Calculated properties

RPBE//r2SCAN+rVV10 gives the reaction O-Hf(NMe2)3* + H2O → O-Hf(NMe2)2(OH)* + HNMe2 (co-reactant's ligand exchange; following O-H* + Hf(NMe2)4 → O-Hf(NMe2)3* + HNMe2; the grafted Hf is bonded to two O and one OH of the surface) on hydroxylated monoclinic ZrO$_{2}$(001) with 7.5×10¹⁴ cm⁻² bridging OH groups (cell cross-section 1.07 nm² parallel to the surface) (remark: r2SCAN+rVV10 missed its lab check on barriers) an activation energy referenced to an intermediate of 0.34 eV, a TS energy vs. separated reactants of -0.11 eV, a reverse barrier from an intermediate of 0.64 eV and an effective energy barrier including the desorption step (largest climb from any state to any later state) of 0.34 eV.

PBE0-D3(BJ)//ωB97X-D3(BJ) predicts that the gas-phase ion-pair formation e⁻ + InMe2(O2CH) → InMe(O2CH)⁺ + CH3⁻ + e⁻ (remark: not checked against measurements) has a thermochemical onset at 0 K of 9.52 eV.

r2SCAN+rVV10 gives the reaction O-[C6H15Si]* + MoCl5 → O-MoCl4* + [C6H15Si]Cl at a full inhibitor layer of butyl(dimethylamino)dimethylsilane (bound by SiMe2(nBu)(NMe2) + H* → SiC6H15* + C2H7N; 2.7 per nm²) on non-crystalline Al$_{2}$O$_{3}$ with 7.2 surface OH groups per square nanometer (cell footprint 1.11 nm²) (remark: an unconfirmed saddle; one patch of a glass that a learned potential made; the slab has a lower form) a transition-state Bader charge of the reacting O atom of -1.32 e, a transition-state Bader charge of the reacting Si atom of 2.86 e, a transition-state Bader charge of the reacting Mo atom of 2.21 e and a transition-state Bader charge of the reacting Cl atom of -0.58 e.

binary-encounter-Bethe (BEB) theory on Hartree-Fock orbitals with an ωB97M-V threshold predicts that gaseous SnMeCl (name: chloro(methyl)tin) (remark: not checked against measurements) has a total ionization cross section at an incident electron energy of 10 eV of 0.299 Å², a total ionization cross section at an incident electron energy of 12 eV of 0.819 Å², a total ionization cross section at an incident electron energy of 15 eV of 2.32 Å², a total ionization cross section at an incident electron energy of 20 eV of 5.00 Å², a total ionization cross section at an incident electron energy of 30 eV of 8.23 Å² and a total ionization cross section at an incident electron energy of 50 eV of 10.4 Å².

harmonic transition-state theory on RPBE//rev-vdW-DF2 predicts that Al(N(CH3)2)2 + TiI4 → Al(N(CH3)2)2I + TiI3 (all species adsorbed, γ-TiAl(110), Al termination) (remark: may include the slab's own magnetism; the program warned about an electronic state; close to its periodic image, so may depend on the cell's size) has a log10 of the backward rate constant in site⁻¹ s⁻¹ at 300 °C and unit coverages of 5.2.

harmonic transition-state theory on optB88-vdW//rev-vdW-DF2 gives the reaction SiCl2* → SiCl* + Cl* on Si-terminated NiSi2(111) (remark: the same calculation in rev-vdW-DF2 missed its lab check on barriers) a log10 of the rate constant of the forward reaction in s⁻¹ at 200 °C of 10.3, a log10 of the rate constant of the forward reaction in s⁻¹ at 300 °C of 10.7, a log10 of the rate constant of the forward reaction in s⁻¹ at 400 °C of 11.0, a log10 of the backward rate constant in site⁻¹ s⁻¹ at 300 °C and unit coverages of 8.6 and a log10 of the probability of reaction per surface impingement from the gas at 300 °C of 0.0.

r2SCAN+rVV10//rev-vdW-DF2 gives the surface reaction AlBr$_{2}$_ads → AlBr_ads + Br_ads on single-crystal Mo(111) (remark: this method puts whole depositions too far uphill) a ΔE of reaction with adsorbates at infinite separation of -0.54 eV.

r2SCAN-D4/SMD//B3LYP-D4 with no outer waters predicts that the aqueous equilibrium [Cu(C3H2O4)(H2O)2]⁻ + C3H2O4²⁻ ⇌ [Cu(C3H2O4)2(H2O)]³⁻ + H2O (ligand, in any protonation state: malonate) (remark: the same calculation in ωB97M-V/SMD missed its lab check; the method's mean absolute error on like measurements is 8.8 log units) has a log₁₀ K$_{bind}$ (25 °C) of 4.9.

hybrid DFT (HSE06) predicts that a B–F defect pair (B$_{\mathrm{C}}$–F$_{\mathrm{C}}$) in 4H-silicon carbide (4H polytype, charge +1, spin 1/2, on the quasi-cubic site of C and the quasi-cubic site of C, about C1 symmetry, nucleus: B with 4 Si at 1.87 to 1.96 Å, part of the defect, 4.9 Å from the atom with the most spin) (remark: this charge is never the stable one; in a test radical the isotropic part was over 25% off the all-electron value) has an A(¹¹B) principal value (smallest in magnitude) of 1.49 MHz, an intermediate-magnitude principal value of the ¹¹B hyperfine tensor of -2.47 MHz, a principal ¹¹B hyperfine coupling constant with the largest absolute value of -2.74 MHz and a core spin-polarisation contribution to the ¹¹B Fermi contact term of -1.17 MHz.

LAK on r2SCAN geometries predicts that an In atom (neighbours O at 2.10, 2.14, 2.18, 2.21 and 2.23 Å; H at 2.05 Å; nearest metal In at 3.21 Å; 2.05 Å from the defect) at an O vacancy holding two H (charge +2; as one H on metal and a hydroxyl; the missing O was bonded to 3 In and 1 Ga; nearest metals In at 2.2 Å, In at 2.2 Å, In at 2.3 Å, Ga at 2.4 Å and In at 3.1 Å) in amorphous mixed oxide of indium, gallium and zinc in the atomic proportions 4:1:1 (remark: such values missed their lab check, which had only other elements; a learned potential made the glass) has a ¹¹⁵In NMR quadrupolar coupling parameter C_Q of -110 MHz and a quadrupolar asymmetry parameter η$_{Q}$ of 0.80.

ωB97M-V/SMD//B3LYP-D4 gives the third activated complex formed as H$_{3}$PO$_{4}$ breaks the Si–N bond of Si(NHSiH$_{3}$)(NH$_{2}$)$_{2}$-NHSiH$_{3}$ (a cluster mimicking silicon nitride) in aqueous solution (3 further explicit waters, etchant at 1 mol/L, associative path; at this point: Si-N breaks) a bond order (Wiberg) of the Si–N linkage to the departing fragment of 0.12, an IAO charge on the central Si atom of 1.80 e and a net atomic charge of the leaving N from IAO population analysis of -1.00 e.

r2SCAN with spin–orbit coupling + Boltzmann transport with a constant mean free path predicts that L12 Tl$_{3}$La (r²SCAN geometry) (remark: the same calculation in r2SCAN missed its lab check; the mean Hall coefficient's sign depends on the scattering that is assumed) has a 295 K ordinary Hall coeff. (low field, − for electrons, + for holes) of 2.54 ×10⁻¹⁰ m³/C.